Calculated properties

Within r2SCAN on HSE06 geometries, the F–La complex (FO–LaAl) in alpha-Al2O3 [R-3c] (charge 0, spin 1/2, about C1 symmetry, nucleus: O with 4 Al at 1.86 to 1.98 Å, 1.9 Å from the atom with the most spin) (remark: this charge is never the stable one) is found to have a quadrupolar coupling constant χ of oxygen-17 of 2.18 MHz and a N↑ − N↓ in the atom's Voronoi cell of 0.036 electrons. Within PBEsol on HSE06 geometries, the Sc–Ti complex (ScHf–TiHf) in ordered Hf0.5Zr0.5O2 [Pc] (polar orthorhombic phase, Hf and Zr in alternate (001) planes, charge 0, spin 1/2, about C1 symmetry, nucleus: O with 1 Hf at 2.02 Å, 1 Zr at 2.13 Å and 1 Sc at 2.16 Å, 2.71 Å from the atom with the most spin) (remark: a lower, rearranged state exists; the sign means little, as η is near 1) is found to have a quadrupolar coupling constant χ of oxygen-17 of -0.58 MHz. The Ti–Y complex (TiZr–YZr) in monoclinic ZrO2 (charge 0, spin 1/2, about C1 symmetry, nucleus: O with 3 Zr at 2.06 to 2.15 Å, 2.7 Å from the atom with the most spin) was studied in r2SCAN on HSE06 geometries (remark: a lower, rearranged state exists), where its quadrupolar coupling constant χ of oxygen-17 equals 0.50 MHz and its N↑ − N↓ in the atom's Voronoi cell equals 0.035 electrons. The Al–S complex (AlHf–SO) in monoclinic HfO2 [P2_1/c] (charge 0, spin 1/2, on the O site with 3 Hf at a mean 2.08 Å, about C1 symmetry, nucleus: O with 3 Hf at 2.09 to 2.12 Å, 3.04 Å from the atom with the most spin) was studied in r2SCAN on HSE06 geometries (remark: this charge is never the stable one), where its quadrupolar coupling constant χ of oxygen-17 equals 1.53 MHz and its N↑ − N↓ in the atom's Voronoi cell equals 0.023 electrons. The Al–F complex (AlSi–FO) in zircon-type HfSiO4 (charge -1, spin 1/2, about Cs symmetry, nucleus: O with 1 Si at 1.60 Å and 2 Hf at 2.14 to 2.18 Å, 2.14 Å from the atom with the most spin) was studied in DFT-HSE06 (remark: this charge is never the stable one; the sign means little, as η is near 1), where its quadrupolar coupling constant χ of oxygen-17 equals 2.85 MHz and its quadrupole asymmetry parameter equals 0.99. Within r2SCAN on HSE06 geometries, the O–O complex (O(i)–O(i)) in cubic Y2O3 [Ia-3] (charge +1, spin 1/2, about C1 symmetry, nucleus: O with 1 O at 1.46 Å and 3 Y at 2.22 to 2.37 Å, part of the defect, 3.72 Å from the atom with the most spin) is found to have a quadrupolar coupling constant χ of oxygen-17 of -18.8 MHz and a N↑ − N↓ in the atom's Voronoi cell of 0.002 electrons.